According to r2SCAN on HSE06 geometries, a pair made of Sr incorporated on the Zr sublattice and Nb incorporated on the Zr sublattice in monoclinic O2Zr (charge -2, spin 1/2, about C1 symmetry, nucleus: Zr with 7 O at 1.99 to 2.31 Å, 3.92 Å from the atom with the most spin) (remark: not checked against measurements) has a ⁹¹Zr quadrupole coupling constant CQ of -34.9 MHz.
According to PBEsol on HSE06 geometries, a pair made of the H interstitial and La incorporated on the Zr sublattice in ordered Hf0.5Zr0.5O2 (Pc) (polar orthorhombic phase, Hf and Zr in alternate (001) planes, charge +1, spin 1/2, about C1 symmetry, nucleus: Zr with 7 O at 2.02 to 2.27 Å, 2.12 Å from the atom with the most spin) (remark: a lower, rearranged state exists) has a ⁹¹Zr quadrupole coupling constant CQ of 37.5 MHz and a net unpaired spin inside the atomic Voronoi polyhedron of -0.009 electrons.